Computed values

Calculations on the reaction HfCp(NMe2)3 → C11H22HfN3* + H* (by C-H scission, on the surface's metal atoms; HfCp(NMe2)3 = (cyclopentadienyl)tris(dimethylamido)hafnium) on W(110), with half a layer of O in threefold hollows (2×1) (1.13 nm² cell) with rev-vdW-DF2//r2SCAN+rVV10 (remark: not checked against measurements) yield a reaction energy to the adsorbed products, relative to the separated reactants of -1.50 eV. Calculations on tris(dimethylamino)(methyl)silane adsorbed on amorphous HfO2 with 6.7 OH per nm² (1.19 nm² cell) with ωB97M-V//r2SCAN+rVV10 (remark: not checked against measurements; one patch of a glass that a learned potential made) yield a molecular E_ads, negative for exothermic adsorption of -1.24 eV. Calculations on the reaction Ti(N(CH3)2)2Cl2* → Ti(N(CH3)2)Cl2* + N(CH3)2* on Si-terminated C54-TiSi2(111) precovered with 17.6 Si per nm² (lateral cell area: 1.36 nm²) with RPBE//rev-vdW-DF2 (remark: the layer has a lower arrangement that the search missed; the saddle has no imaginary mode on a rigid slab; counts from the reactant's rearranged layer; the search may have missed a lower arrangement of the layer; DFT didn't follow the whole path) yield an apparent activation barrier, referenced to the gas-phase reactant of 0.81 eV. Calculations on a gold dopant on an aluminum site (AuAl) in alpha-alumina (R3̄c, No. 167) (charge -2, atom: Al with 6 O at 1.87 to 1.96 Å, 3.2 Å from the defect) with DFT (r2SCAN) yield a QTAIM atomic charge of Al in the ground state of 2.52 e and a Δq_Bader(Al) relative to the pristine bulk of 0.01 e. With PBE0-D3(BJ) on r2SCAN+rVV10 geometries, we obtain for the reaction P-O + H2 → P-H + H-O of one molecule with one P-O bond in glassy phosphosilicate network of composition Si₃₂P₄O₇₄ with 0.125 P atoms per Si (at one 1.58 Å bond between the attacked P (bonded to 4 O) and the leaving O (bonded to 1 P and 1 Si, bond angle 143°), selected for its low transition state) (remark: not checked against measurements; the glass is a bond-switching model) an E(pre-reaction complex) − E(empty glass) − E(free molecule) of -0.03 eV. With B2GP-PLYP-D3(BJ)//ωB97X-D3(BJ), we obtain for the gas-phase dissociative electron attachment e⁻ + ZnH(NEtMe) → ZnH⁻ + NEtMe (remark: not checked against measurements) a 0 K thermochemical threshold energy of 2.32 eV. With ωB97M-V/C-PCM//B3LYP-D4, we obtain for the aqueous cleavage of the Ga-N bond of [Ga(OH)3-NH2]⁻ (a cluster model of GaN in an alkali) by acid hydrolysis with H3O⁺ (hydrolysis in 1 M etchant with 3 extra explicit solvent waters) (remark: this method missed its lab check; the change with temperature is unreliable; the metal has fewer neighbors than in many solids, so may react far more easily than its film; the metal may hold too few waters; ωB97M-V's barriers on metals are below measured ones) a log10 of the per-bond transition state theory rate in s⁻¹ at 80 °C in 1 M etchant of 7.8 and a log10 of the per-bond transition state theory rate in s⁻¹ at 160 °C in 1 M etchant of 8.8. With DFT-PBEsol, we obtain for Cu(100)-supported Ir2 cluster (unreacted with the surface) (remark: the same calculation in r2SCAN+rVV10 missed its lab check) an energy of the heaped or upright form less the flat-lying form of 2.61 eV.